DFT results

1. magnesium oxide (MgO), lithium–titanium defect pair (Li_Mg–Ti_Mg), charge 0, spin 1/2, about Cs symmetry, nucleus: Mg with 6 O at 2.07 to 2.13 Å, 2.96 Å from the atom with the most spin, mean of 2 alike: DD-PBE0 on HSE06 geometries magnesium-25 quadrupole coupling constant eQV_zz/h -1.30 MHz, N↑ − N↓ in the atom's Voronoi cell 0.002 electrons